Calculated properties

| Compound | System | Functional | Remark | Result |
|---|---|---|---|---|
| thermal ALD of Rh on Rh(111) from [RhCl(PF3)2]2, then CH3OH | doses: 10 Pa for 2 s then 100 Pa for 10 s, with 5 s purges | a mean-field microkinetic model on optB88-vdW//rev-vdW-DF2 (worse than guessing on published processes) | this model missed its lab check; unlimited, CVD-like growth from an endless supply of gas; not yet steady | net Rh growth per cycle (400 °C) 2.2 atoms/nm² |
| gas-phase reaction between WO2Cl2 and HBr yielding the addition product WO(OH)BrCl2 | - | transition-state theory with Eckart tunneling on PW6B95-D3(BJ)//ωB97X-D3(BJ) | not checked against measurements; part of the path wasn't followed, so the barrier may be higher; may be far slower at low pressure | log10 of the rate constant in cm³ molecule⁻¹ s⁻¹ (100 °C, high-pressure limit) -18.3; log10 of the rate constant in cm³ molecule⁻¹ s⁻¹ (200 °C, high-pressure limit) -17.3; log10 of the rate constant in cm³ molecule⁻¹ s⁻¹ (300 °C, high-pressure limit) -16.6; log10 of the rate constant in cm³ molecule⁻¹ s⁻¹ (400 °C, high-pressure limit) -16.1 |
| β-Ga2O3 | lithium-on-gallium substitution complexed with hydrogen in an interstitial position, charge 0, at a 4-fold site of Ga, C1 symmetry, local vibrational mode: the highest of 2, mainly a stretch of O-H | r²SCAN | a nearby empty level may soften the modes too much | harmonic wavenumber 3661 cm-1; harmonic wavenumber (D in place of the defect's H) 2664 cm-1; harmonic wavenumber (¹⁸O in place of ¹⁶O at an O 0.97 Å from the defect's H) 3650 cm-1 |
| monoclinic ZrO2 | interstitial zirconium, M_tot = 0 μ_B at q = +4, M_tot = 1 μ_B at q = +3 | r²SCAN | the host also self-traps holes; such energies were too low in their lab check | vertical emission energy if radiative (hole capture at charge +3) 1.41 eV; vertical photoionization energy (hole release from charge +4) 2.97 eV |